Computed values

Hf2 O6 Sn1 in P3̄m1, #164, with the lattice vectors of Hf₂TiO₆; DFT (PBEsol); average distance from each atom to its closest neighbor 2.127 Å; average Sn-site bond length (8 nearest neighbors) 2.147 Å
Ru3 Sn2 in R3̄m, #166, with the lattice vectors of Fe₃Sn₂; DFT (PBEsol); average distance from each atom to its closest neighbor 2.596 Å; average Ru-site bond length (11 nearest neighbors) 2.682 Å
Ga2 N1 Sb1 in R3m, #160, with the lattice vectors of Ga₂NAs; DFT (PBE); average distance from each atom to its closest neighbor 2.101 Å; average Sb-site bond length (4 nearest neighbors) 2.509 Å
NiCoO2 in R-3m, on the lattice of PtCoO2; DFT (PBEsol); average distance from each atom to its closest neighbor 1.919 Å; average Ni-site bond length (2 nearest neighbors) 1.916 Å
Be2 Mn1 in P6₃/mmc, #194, (0001)-plane biaxial strain: +1.6%, cell clamped out of plane; DFT (PBEsol); average distance from each atom to its closest neighbor 2.170 Å; smallest first-neighbour distance of manganese 2.401 Å; maximum distance from Mn to its first-shell neighbors 2.557 Å
SnTiS2Se2, sheet; DFT (PBE); average distance from each atom to its closest neighbor 2.519 Å; thickness t measured between outermost atomic centres 3.017 Å; unit-cell edge length a 3.583 Å; cell parameter along the b axis 6.512 Å; average Ti-site bond length (6 nearest neighbors) 2.535 Å
Ca2 Cl2 Cu1 O2 in I4/mmm, #139, +2.4% shear, axes [110] and [001]; DFT (PBEsol); average distance from each atom to its closest neighbor 2.303 Å; smallest first-neighbour distance of calcium 2.458 Å; maximum distance from Ca to its first-shell neighbors 2.481 Å
C3 N4 Ti7 in R3m, #160, (112̄0)-plane biaxial strain: +1.5%, cell clamped out of plane; r2SCAN meta-GGA; average distance from each atom to its closest neighbor 2.140 Å; smallest first-neighbour distance of titanium 2.124 Å; maximum distance from Ti to its first-shell neighbors 2.210 Å